First-principles data

compound	symmetry	system	functional	remark	result	measured
scandium indium nitride ScInN2	#12	neutral point defect V_Sc (site 1 of 2), 24-site supercell	PBE	doubtful: the moment doesn't fit the electron count, so bands are partly filled on this k-mesh	calculated largest spacing between adjacent energy levels near the Fermi level 1.008 eV; calculated gap between the highest occupied and lowest unoccupied levels 0.000 eV	-
C	#166	free-standing 2D crystal, 2L	r2SCAN	doubtful: the k-points may have missed a band edge, or a crossing of bands	ionisation energy 4.33 eV	C (graphene, P6/mmm): ionisation energy 4.6 eV (monolayer)
S1 Se3 Sr4	#221	neutral point defect S_Se, 32-atom host supercell, chemical potentials taken from the elemental phases	PBEsol	doubtful: it includes the strain energy of another functional's geometry	energy of formation -0.19 eV	-
Al1 As1 B2 Sb2	#156	(11-20)-oriented surface, 7.6 Å thin film	HSE06+D3(BJ)	-	ionisation energy 5.30 eV	-
tungsten nitride WN	#186	-	PBEsol	-	D(E) averaged from about 0.4 eV below to about 0.4 eV above E_F 0.661 states/eV per atom	-
aluminum gallium arsenide AlGa3As4	#221	neutral point defect As_Al, 32-site supercell	vdW-DF-C09	-	D(E) averaged from about 0.4 eV below to about 0.4 eV above E_F 0.482 states/eV per atom	-
magnesium cadmium zinc oxide MgCdZn4O6	#25	neutral point defect Zn_i, 24-site supercell	HSE06@PBE	-	calculated largest spacing between adjacent energy levels near the Fermi level 1.312 eV; calculated gap between the highest occupied and lowest unoccupied levels 0.869 eV	-
Bi1 S3 Sb1	#12	-	PBE+D3(BJ)	-	E_f -0.42 eV atom⁻¹	-
HfZr3Se7S	C2	-	PBEsol	doubtful: it includes the strain energy of another functional's geometry	E_f -1.23 eV atom⁻¹	-
NbMoS3Se	P3m1	-	LDA	doubtful: it includes the strain energy of another functional's geometry	E_f -1.05 eV atom⁻¹	-
Ge1 Pt8 Si3	#12	neutral point defect Ge_Pt (next to 2 Ge, 6 Pt and 2 Si), 24-atom host supercell, chemical potentials taken from the elemental phases	AM05	doubtful: it includes the strain energy of another functional's geometry	energy of formation 2.07 eV	-
tin germanide SnGe	#186	(10-10)-oriented surface, 11.2 Å layer with hydrogen surface passivation	PBEsol	-	conduction band minimum below the vacuum level 3.93 eV	-